Calculated properties

Calculations on a neutral vacancy on the Ag sublattice in Ag1 Au1 Mg2 (space group P4/mmm) (32-atom cell, from the pure elements) with DFT-PBEsol yield a formation enthalpy of 0.59 eV.

Calculations on Be substituting for Ge in Hf2Ge (space group I4/mcm) (25% Be) with r²SCAN+SOC yield a near-Fermi-level density of states (DOS, window half-width ≈ 0.4 eV) of 0.700 states/eV per atom.

Calculations on As2 Au2 Cs2 K1 Na1 (space group Pm) with hybrid DFT (HSE06) (remark: doubtful: the cell and its end members may not have kept one structure) yield a mixing enthalpy with respect to Pm K3NaAu2As2 and Pm Cs3NaAu2As2 of 12.99 meV atom⁻¹.

With PBEsol+SOC, we obtain for As1 Ce1 O1 Ru1 (101) (space group P4/nmm) (10.8 Å film) a near-Fermi-level density of states (DOS, window half-width ≈ 0.2 eV) of 1.624 states/eV per atom, a highest spin moment of any atom of 0.522 μB and a largest single-atom μ_orb (magnitude) of 0.727 μB.

Calculations on the (110) surface of IrRh4 (space group I4/m) (4.2 Å film) with DFT (r2SCAN) yield a surface energy γ of 2.85 J/m^2.

Calculations on inverse trirutile Cr2TeO6 (001) (4.6 Å film) with hybrid DFT (HSE06) yield a VBM depth below vacuum of 5.80 eV.

Calculations on Pd2AuGa2 (space group P4/mbm) with hybrid DFT (HSE06) yield a near-Fermi-level density of states (DOS, window half-width ≈ 0.2 eV) of 0.239 states/eV per atom.

With hybrid DFT (HSE06), we obtain for a neutral vacancy on the Sr sublattice (11-fold site) in Bi2 Sr6 Zn1 (space group P31m) (27-atom cell) (remark: doubtful: the average over energy may be far from the value at the Fermi level itself, and can even change the other way) a near-Fermi-level density of states (DOS, window half-width ≈ 0.4 eV) of 0.282 states/eV per atom.